Simulation summary

regular Hf-O bond near the a-HfO2/a-InGa3Zn2O8 interface, 1.7 Å into the amorphous HfO2 from interface 1, total charge 0, reaction: Hf-O + H2 → Hf-H + H-O | r²SCAN+rVV10 (remark: one path at one site in one model; not checked against measurements) | initial-state energy relative to the isolated neutral site and gas-phase H2 0.23 eV | E_TS relative to neutral site + H2(g) 1.53 eV | energy of the reaction-path end point relative to the neutral site and H2 at infinite separation 0.87 eV
gas-phase dissociative attachment (e + SiH3(NSi2H6) → NSi2H6 + SiH3⁻) | CCSD(T)//ωB97X-D3(BJ) (remark: not checked against measurements) | thermochemical threshold at 0 K 3.32 eV
amorphous InGaZnO4 (cooled at 270 K/ps), O atom (of a hydroxyl; neighbours Ga at 1.85 Å (which has 4 O), In at 2.21 Å (5 O); H at 0.967 Å; 0.97 Å from the defect) at interstitial H (charge +1; as a hydroxyl; nearest metals Ga at 2.5 Å, In at 2.7 Å, Zn at 3.0 Å, In at 3.2 Å and Ga at 3.6 Å), 1 eV broadening, energy scale calibrated to ZnO's measured peak | r²SCAN with half a core hole (remark: such values missed their lab check; a learned potential made the glass) | X-ray absorption onset E_onset at the O K edge (0.25 Mb criterion) 533.99 eV | centroid energy of the O K-edge absorption spectrum between 528 and 548 eV 540.12 eV | O K-edge XANES peak energy (peak 1 of 3) 536.6 eV | E_peak (O K-edge XAS, 2nd of 3 peaks) 538.3 eV | O K-edge XANES peak position (peak 3 of 3) 540.2 eV
threefold-coordinated Si atom bonded to two N and one O, close to the Si4O5N2/Si(001) interface, in the amorphous Si4O5N2, 4.1 Å away from interface 1 | HSE (remark: one site in one model; one charge is only metastable; this method missed its lab check) | vertical CTL (-1 → 0) referenced to the Si VBM 0.06 eV | structural relaxation energy after vertical charging, q = -1 to q = 0 1.25 eV | ΔQ = (Σ m_i ΔR_i²)^½ between charge states 0 and -1 2.3 amu^½ Å
one Pd atom on a free-standing trigonal-prismatic (1H) MoSe2 monolayer lacking one Se atom in the upper face and the Se atom directly beneath it, as adsorbed | r²SCAN+rVV10 | q_Bader(Pd) -0.18 e | Hirshfeld spin moment of Pd 0.00 μB | net magnetic moment (spin) 0 μB | closest Pd–Mo distance 2.66 angstrom
CCHCHCCCHO* dissociation to CCHCHCCCO* + H* at the (111) surface of molybdenum | RPBE//rev-vdW-DF2 | E_a from the adsorbed reactant 0.59 eV
amorphous SiO2 surface with an OH density of 4.1 nm⁻², bis(cyclopentadienyl)dimethylhafnium adsorbed on a full inhibitor layer of acetic acid (bound by AcOH + OH* → C2H3O2* + H2O; 3.4 per nm²), surface cell area 1.45 nm² | r²SCAN+rVV10 (remark: one patch of a glass that a learned potential made; the slab has a lower form) | minimum H(molecule)–O(inhibitor) distance 2.60 angstrom | height of the precursor's Hf relative to the undisturbed layer's topmost non-H atom 1.0 angstrom | sum of the Bader net atomic charges over the adsorbed molecule 0.03 e
SiF4 on mono-H-terminated Si(100)-(2×1), both dimer atoms carrying one H each, molecular adsorption, coverage 0.85 nm⁻² | HSE06-D3//r²SCAN+rVV10 (remark: not checked against measurements) | adsorption energy, defined as E(adsorbate/surface) − E(surface) − E(free adsorbate) -0.27 eV
gas-phase reaction Si(NHMe)4 → SiH(NHMe)3 + HN=CH2 | ωB97M-V//PBE0-D3(BJ) (remark: not checked against measurements) | one-step enthalpic barrier at 298 K 330.1 kJ/mol | one-step activation free energy at 298 K and 1 bar 333 kJ/mol | one-step activation free energy at 500 K and 1 bar 334 kJ/mol | one-step activation free energy at 700 K and 1 bar 335 kJ/mol
R-stacked bilayer WS2 sliding from the AbA BcB to the AbA CaC configuration, in-plane lattice strained +2% along both axes, site letters run upward, cations lowercase and anions uppercase | r²SCAN+rVV10 (remark: this method missed its lab check) | shear domain wall width (Frenkel-Kontorova model) 4.21 nm
gas-phase ion-pair formation e⁻ + 1-C4H8 → CH3CH2CHCH⁺ (rearranged) + H⁻ + e⁻, parent molecule: 1-butene | r²SCAN-D4//ωB97X-D3(BJ) (remark: not checked against measurements) | thermochemical threshold at 0 K 10.99 eV
gas-phase reaction AlMe2(O2CH) → AlHMe2 + CO2 | PBE0-D3(BJ) (remark: not checked against measurements) | enthalpy change of the reaction at 298 K 186.7 kJ/mol | reaction entropy change at 298 K, 1 bar 160 J/(mol K)